With PBEsol, Reuss's bound at 300 K, we obtain for ScCo₂B₂ (space group I4/mmm, no. 139) a PBEsol-calculated K_Reuss at 300 K of 194.0 GPa.

With PBEsol, Reuss's bound at 300 K, we obtain for Ta2Co6B (space group Fm-3m) a PBEsol-calculated K_Reuss at 300 K of 267.8 GPa.

Calculations on Fe₇Co (space group Im-3m, no. 229) with PBEsol, Reuss's bound at 300 K yield a PBEsol-calculated K_Reuss at 300 K of 205.0 GPa.

With PBEsol, Reuss's bound at 300 K, we obtain for Sc₅Si₂Te₂ (space group Cmce, no. 64) a PBEsol-calculated K_Reuss at 300 K of 78.0 GPa.

With PBEsol, Reuss's bound at 300 K, we obtain for anti-Th3P4-type Tb₄Bi₃ a PBEsol-calculated K_Reuss at 300 K of 62.6 GPa.

With PBEsol, Reuss's bound at 300 K, we obtain for Zr6FeGa2 (space group P-62m) a PBEsol-calculated K_Reuss at 300 K of 112.8 GPa.

Calculations on calcium ferrite-type MgAl₂O₄ with PBEsol, Reuss's bound at 300 K yield a PBEsol-calculated K_Reuss at 300 K of 193.1 GPa. In experiments on it, the bulk modulus is 213 GPa (calcium ferrite type, pressure derivative fixed to 4).